Simulation summary

Interstitial H in Ca2ZrO4 [Pbam] (in the growth that favours it most) was studied in r2SCAN with HSE06 band edges, where its midgap formation energy equals 0.94 eV. A F dopant on a Se site ($\mathrm{F_{Se}}$) in monoclinic ordered Cd$_{0.5}$Zn$_{0.5}$Se [Cm] (2a site (0.44, 0, 0.79), most favorable growth conditions for the defect) was studied in r2SCAN+rVV10 with HSE06 band edges, where its ΔE$_{f}$(q = +1) with the Fermi energy at the VBM equals 0.00 eV, its ΔE$_{f}$(q = 0) with the Fermi energy at the VBM equals 1.62 eV and its ΔE$_{f}$(q = -1) with the Fermi energy at the VBM equals 3.01 eV.